crystal & space group & case & method & remark & result & observed \\
\hline
digallium tritelluride (Ga$_2$Te$_3$) & Imm2 & - & r2SCAN & - & Kurtz–Perry effective second-harmonic generation coefficient d$_{KP}$ 166 pm/V; largest nonlinear optical coefficient d with fundamental and second harmonic polarised in the same direction 293 pm/V; Miller δ 0.256 pm/V & - \\
Mg3CdSe4 & P-43m & - & r2SCAN+rVV10 and r2SCAN & signs depend on the cell's orientation & piezoelectric modulus d$_{14}$ 9.8 pC/N & - \\
BeGeSb$_2$ & I$\bar{4}$2d & electrons & r2SCAN + SOC & The undoped crystal's own electrons and holes change the coefficient by 10 μV/K or more up to 10¹⁹ per cm³ at 300 K, up to 10¹⁹ at 600 K and up to 10²⁰ at 900 K, and the second set's often at heavier doping and lower temperature too. Those values, of which some even have their sign reversed, hang on the gap, and on giving electrons and holes the same relaxation time. r2SCAN usually makes a gap too narrow. HSE06 gives these bands a gap of 0.36 eV & thermopower at 300 K for a doping level of 1e+18 cm⁻³ -6 μV K⁻¹; thermopower at 300 K for a doping level of 1e+19 cm⁻³ -142 μV K⁻¹; thermopower at 300 K for a doping level of 1e+20 cm⁻³ -71 μV K⁻¹; thermopower at 300 K for a doping level of 1e+21 cm⁻³ -36 μV K⁻¹ & - \\
MnSn2TaO8 & Cmmm & - & r2SCAN+U & has imaginary modes & lowest phonon frequency ω$_{min}$ (imaginary shown as negative) -293 1/cm; highest phonon frequency ω$_{max}$ 848 1/cm & - \\
Ba$_6$O$_5$F & C2/m & at T = 300 K & r2SCAN & metallic, and in good metals electrons carry most of the heat; the lattice part leaves out scattering by electrons, so may be too high & phonon thermal conductivity along the a axis 3.7 W/m-K; κ$_L$,b 3.5 W/m-K; κ$_L$ along c 3.8 W/m-K & - \\
Na2SrP4O12 & P4/nbm & holes & HSE06 + SOC & - & thermopower at 900 K for a doping level of 1e+18 cm⁻³ 754 μV K⁻¹; thermopower at 900 K for a doping level of 1e+19 cm⁻³ 556 μV K⁻¹; thermopower at 900 K for a doping level of 1e+20 cm⁻³ 359 μV K⁻¹; thermopower at 900 K for a doping level of 1e+21 cm⁻³ 175 μV K⁻¹ & - \\
AgBiCr$_4$O$_{14}$ & I4 & - & r2SCAN & signs depend on the cell's orientation & ionic part of the EO coefficient r$_{51}$ 2.82 pm/V; ionic part of the EO coefficient r$_{41}$ -1.91 pm/V; ionic part of the EO coefficient r$_{33}$ -3.17 pm/V; ionic part of the EO coefficient r$_{13}$ -1.19 pm/V & - \\
NbSbO4 & Pna21 & - & r2SCAN & signs depend on the cell's orientation & r13 Pockels coefficient 15.7 pm/V; r23 Pockels coefficient -13.1 pm/V; r33 Pockels coefficient -12.0 pm/V; r51 Pockels coefficient 5.03 pm/V; r42 Pockels coefficient -1.75 pm/V & - \\
Ag$_2$MgSiSe$_3$S & Cm & electrons & r2SCAN + SOC & - & thermopower at 600 K for a doping level of 1e+18 cm⁻³ -376 μV K⁻¹; thermopower at 600 K for a doping level of 1e+19 cm⁻³ -189 μV K⁻¹; thermopower at 600 K for a doping level of 1e+20 cm⁻³ -61 μV K⁻¹ & - \\
kesterite-type CZGS & - & - & r2SCAN & - & pressure dependence ∂ν$_i$/∂P of the highest-frequency vibration 6.5 cm-1/GPa; Grüneisen parameter of the highest-frequency mode 1.46; minimum mode Grüneisen parameter for frequencies at or above 50 cm-1 -0.2; bulk modulus 83 GPa & - \\
Li₄FeSnO₆ & C2, monoclinic & - & r2SCAN+U & has imaginary modes & lowest phonon frequency ω$_{min}$ (imaginary shown as negative) -183 1/cm; highest phonon frequency ω$_{max}$ 675 1/cm; highest zone-center longitudinal optical phonon frequency 675 1/cm & - \\
Ca$_2$ZrSnO$_6$ & R3 & - & r2SCAN & - & electronic dielectric constant 3.96; ionic dielectric constant 13.6; n 1.99; birefringence 0.028; R (below E$_g$) 0.110; electronic polarizability volume 15.4 Å³ per formula unit & - \\
CuRh2O4 & I41/amd & - & r2SCAN & - & √⟨u²⟩ per Cartesian component for Cu at 0 K 0.047 angstrom; √⟨u²⟩ per Cartesian component for Rh at 0 K 0.030 angstrom; √⟨u²⟩ per Cartesian component for O at 0 K 0.051 angstrom & - \\
ZnAlCr4S8 & F-43m & at 600 K & r2SCAN & metallic, and in good metals electrons carry most of the heat; the lattice part leaves out scattering by electrons, so may be too high & phonon thermal conductivity (κ$_{ph}$) 6.1 W/m-K; lattice contribution to thermal conductivity in the isotopically pure limit 6.2 W/m-K; κ$_{lat}$ (grain size 100 nm) 3.6 W/m-K; lattice contribution to the thermal diffusivity 2.7 mm²/s; volumetric heat capacity at constant volume 2.24 MJ/(m³ K); heat-capacity-weighted anharmonic phonon linewidth as a percentage of frequency 2.1 & - \\
goethite (ferric oxyhydroxide) & Pnma & at T = 600 K & r2SCAN+U & - & frequency at 50% cumulative lattice thermal conductivity for 100 nm grains 117 1/cm; frequency at 90% cumulative lattice thermal conductivity for 100 nm grains 276 1/cm & - \\
2H-molybdenum disulphide & P6$_3$/mmc & - & r2SCAN+rVV10 & - & rms displacement of Mo along c at 298 K 0.076 angstrom; rms thermal displacement of Mo atoms normal to the c axis at 298 K 0.057 angstrom; rms displacement of S along c at 298 K 0.080 angstrom; rms thermal displacement of S atoms normal to the c axis at 298 K 0.072 angstrom & - \\
Mg2Al2Se3S2 & P-3m1 & at 600 K & r2SCAN+rVV10 & - & phonon thermal conductivity along the a axis 5.6 W/m-K; κ$_L$,b 5.6 W/m-K & - \\
C40 tantalum disilicide & - & - & r2SCAN & - & orientation-averaged linear CTE (1000 K) 8.2 ×10⁻⁶ K⁻¹; orientation-averaged linear CTE (1300 K) 8.2 ×10⁻⁶ K⁻¹ & - \\
calcium lanthanum sulfide (CaLa$_2$S$_4$) & I$\bar{4}$2d & - & r2SCAN & - & calculated minimum direct energy gap 2.59 eV & CaLa2S4 (Th3P4 type, I-43d): band gap = 2.7 eV (powder) \\
YAgSe$_2$ & P2$_1$2$_1$2$_1$ & at T = 300 K & r2SCAN & - & frequency at 50% cumulative lattice thermal conductivity for 100 nm grains 30 1/cm; frequency at 90% cumulative lattice thermal conductivity for 100 nm grains 153 1/cm & - \\
Ru$_2$As$_3$P & Pm & - & HSE06 + SOC & - & intrinsic Seebeck coefficient at 600 K with DOS scattering 529 μV K⁻¹; intrinsic Seebeck coefficient at 900 K with DOS scattering 281 μV K⁻¹ & - \\
BaLaGaO$_4$ & P2$_1$2$_1$2$_1$ & holes & HSE06 + SOC & - & thermopower at 600 K for a doping level of 1e+18 cm⁻³ 762 μV K⁻¹; thermopower at 600 K for a doping level of 1e+19 cm⁻³ 564 μV K⁻¹; thermopower at 600 K for a doping level of 1e+20 cm⁻³ 367 μV K⁻¹; thermopower at 600 K for a doping level of 1e+21 cm⁻³ 183 μV K⁻¹ & - \\
Cd$_2$ZnTe$_3$ & Cc & electrons & HSE06 + SOC & - & thermopower at 300 K for a doping level of 1e+18 cm⁻³ -209 μV K⁻¹; thermopower at 300 K for a doping level of 1e+19 cm⁻³ -70 μV K⁻¹ & - \\
cesium tin fluoride (CsSnF$_3$) & Pnma & electrons & r2SCAN + SOC & - & thermopower at 900 K for a doping level of 1e+18 cm⁻³ -749 μV K⁻¹; thermopower at 900 K for a doping level of 1e+19 cm⁻³ -550 μV K⁻¹; thermopower at 900 K for a doping level of 1e+20 cm⁻³ -352 μV K⁻¹; thermopower at 900 K for a doping level of 1e+21 cm⁻³ -158 μV K⁻¹ & - \\